Computed values

Rh(111) under 1.5% of biaxial tension | DFT-PBEsol | εd (surface-layer Rh, EF = 0) -1.77 eV